Simulation summary

nitrogen adatom on iridium (100) / r2SCAN+rVV10 (remark: not checked against measurements) / atomic adsorption energy with respect to the isolated atom (negative means binding): -5.081 eV
isolated Ti adatom on Rh(111) under 3% biaxial compressive strain / RPBE (remark: the same calculation in r2SCAN+rVV10 missed its lab check on metal adatoms) / atomic adsorption energy with respect to the isolated atom (negative means binding): -5.792 eV
isolated Ag adatom on Cu(110) under 1.5% biaxial compressive strain / r2SCAN+rVV10 (remark: this method missed its lab check on metal adatoms) / atomic adsorption energy with respect to the isolated atom (negative means binding): -3.028 eV
single osmium adatom on a bare InP(110) surface / rev-vdW-DF2 (remark: the same calculation in r2SCAN+rVV10 missed its lab check on metal adatoms; a lower site may have been missed; the adatom is metastable, as it's lower once it enters or rearranges the surface) / atomic adsorption energy with respect to the isolated atom (negative means binding): -4.522 eV
a single Ag adatom on Ru(0001) under 3% of biaxial compression / RPBE (remark: the same calculation in r2SCAN+rVV10 missed its lab check on metal adatoms) / atomic adsorption energy with respect to the isolated atom (negative means binding): -2.106 eV
a single Mn adatom on diamond(111), with one H on each top C atom / rev-vdW-DF2 (remark: the same calculation in r2SCAN+rVV10 missed its lab check on metal adatoms) / atomic adsorption energy with respect to the isolated atom (negative means binding): -0.158 eV
a single Au adatom on Pt(111) under 1.5% of biaxial tension / RPBE (remark: the same calculation in r2SCAN+rVV10 missed its lab check on metal adatoms; the program warned about an electronic state) / atomic adsorption energy with respect to the isolated atom (negative means binding): -2.425 eV
a single B adatom on bare TiC(100) / rev-vdW-DF2 (remark: not checked against measurements) / atomic adsorption energy with respect to the isolated atom (negative means binding): -5.491 eV